The complex formed by the O self-interstitial and the O self-interstitial in α-alumina (charge 0, C2 symmetry, local vibrational mode: the 3rd highest of 4 found about its light atoms, mostly of atoms other than the defect's O and O) was studied in r2SCAN (remark: its lab check passed, but had no case like this; the structure may be metastable in r2SCAN), where its Δω_harm (¹⁶O → ¹⁸O at both defect O atoms) equals -1.1 cm^-1.
The complex formed by H in an interstitial position and Ga-site Be in wurtzite gallium nitride (P63mc) (charge 0, C3v symmetry, local vibrational mode: the 5th highest of 5, 2-fold degenerate, in a phonon gap) was studied in r2SCAN (remark: its lab check passed, but had no case like this), where its H→D isotope shift of the defect's harmonic vibrational frequency equals -18.4 cm^-1 and its harmonic H/D frequency ratio with the defect's H replaced by D equals 1.044.
The complex formed by N in an interstitial position and a Sb substitutional in silicon-I (charge +1, Cs symmetry, local vibrational mode: the highest of 2) was studied in r2SCAN, where its Δω_harm (¹⁴N → ¹⁵N at the defect N) equals -23.2 cm^-1.
Within r2SCAN, the complex formed by H in an interstitial position and Si-site Mg in 4H-silicon carbide (P63mc) (4H polytype, charge -1, Cs symmetry, local vibrational mode: the 2nd highest of 3, a bend or wag of H across its bond to C) is found to have a ¹²C→¹³C isotope shift of the harmonic frequency for one C atom 1.09 Å from the defect's H of -5.3 cm^-1.
C in an interstitial position in m-hafnium oxide (charge +2, C1 symmetry, local vibrational mode: the highest of 3) was studied in r2SCAN (remark: its lab check passed, but had no case like this), where its Δω_harm (¹²C→¹³C at defect C) equals -31.3 cm^-1 and its harmonic wavenumber shift Δν for ¹⁸O-for-¹⁶O substitution at one oxygen atom 1.31 Å from the defect's carbon equals -18.8 cm^-1.
Al on Si's site next to C on Si's site in β-Si3N4 (P63/m) (charge 0, C1 symmetry, local vibrational mode: the 3rd highest of 3, mostly of atoms other than the defect's C, in a phonon gap) was studied in r2SCAN (remark: its lab check passed, but had no case like this; may lie within the host's longitudinal optical band), where its Δω_harm (¹²C→¹³C at defect C) equals -1.6 cm^-1.
The complex formed by an O vacancy defect and Si-site B in α-quartz silica (P3221) (charge 0, C1 symmetry, local vibrational mode: the 2nd highest of 4) was studied in r2SCAN (remark: its lab check passed, but had no case like this), where its isotopic shift Δν in the harmonic approximation (¹⁰B relative to ¹¹B at the B atom of the defect) equals 36.6 cm^-1.